r²SCAN+rVV10 gives the reaction Ge2H6(g) + Cl* → GeH3* + GeH3Cl(g) (exchange with a surface group; the two bonds swap partners) at a surface Si atom that is rebonded to a step on Cl-terminated Si(001)-(2×1) with rebonded SB steps (4.73 nm² supercell) a zero-point vibrational energy (ZPVE) correction to the barrier height, measured from the adsorbed state of -0.04 eV, a zero-point correction to E_TS, with the separated reactants as the zero of energy of -0.01 eV and a ZPE correction to the adsorption energy of the unreacted adsorbed state of 0.02 eV.